DFT results

We ran DFT-r2SCAN on tetragonal Sc-Pt-Cu compound ScPtCu2 [I4/mmm, tetragonal] and found that its mean Bader charge (Sc) is 1.62 e, its mean Bader charge (Pt) is -1.28 e and its mean Bader charge (Cu) is -0.17 e.
When cubic Ba-Ni-In compound Ba3Ni4In4 [I-43m, cubic] is calculated with DFT-r2SCAN, the mean Bader charge (Ba) is 1.10 e, the mean Bader charge (Ni) is -0.47 e and the mean Bader charge (In) is -0.36 e.
When monoclinic MnAs2O7 [P21, monoclinic] is calculated with r2SCAN+U, the mean Bader charge (Mn) is 2.12 e, the mean Bader charge (As) is 2.86 e and the mean Bader charge (O) is -1.12 e.
When hexagonal La3Se4O12F [P63mc, hexagonal] is calculated with DFT-r2SCAN, the mean Bader charge (La) is 2.31 e, the mean Bader charge (Se) is 2.07 e, the mean Bader charge (O) is -1.20 e and the mean Bader charge (F) is -0.81 e.
We ran DFT-r2SCAN on Ni2InSi [P63/mmc] and found that its mean Bader charge (Ni) is -0.47 e, its mean Bader charge (In) is 0.67 e and its mean Bader charge (Si) is 0.27 e.
When rhombohedral Ba-Pd-Bi compound Ba3Pd8Bi [R3m, rhombohedral] is calculated with DFT-r2SCAN, the mean Bader charge (Ba) is 1.18 e, the mean Bader charge (Pd) is -0.47 e and the mean Bader charge (Bi) is 0.21 e.
We ran DFT-r2SCAN on orthorhombic lithium selenogallate and found that its mean Bader charge (Li) is 0.88 e, its mean Bader charge (Ga) is 1.12 e and its mean Bader charge (Se) is -1.00 e.
When tetragonal scandium titanium tin nitride (Sc2Ti2Sn2N) [I4/mmm, tetragonal] is calculated with DFT-r2SCAN, the mean Bader charge (Sc) is 1.50 e, the mean Bader charge (Ti) is 1.25 e, the mean Bader charge (Sn) is -1.77 e and the mean Bader charge (N) is -1.96 e.
When tetragonal barium manganese oxide (Ba3Mn2O6) [I4/mmm, tetragonal] is calculated with r2SCAN+U, the mean Bader charge (Ba) is 1.53 e, the mean Bader charge (Mn) is 1.68 e and the mean Bader charge (O) is -1.33 e.
We ran DFT-r2SCAN on TaNiPd6 [I4/mmm] and found that its mean Bader charge (Ta) is 1.64 e, its mean Bader charge (Ni) is -0.09 e and its mean Bader charge (Pd) is -0.26 e.
When triclinic Ba2MgMo4O22Se4 [P1, triclinic] is calculated with r2SCAN+U, the mean Bader charge (Ba) is 1.72 e, the mean Bader charge (Mg) is 1.76 e, the mean Bader charge (Mo) is 2.71 e, the mean Bader charge (Se) is 2.10 e and the mean Bader charge (O) is -1.11 e.
We ran r2SCAN+rVV10 on triclinic C4H2N3S2 [P-1, triclinic] and found that its mean Bader charge (C) is 0.49 e, its mean Bader charge (H) is 0.11 e, its mean Bader charge (N) is -1.29 e and its mean Bader charge (S) is 0.83 e.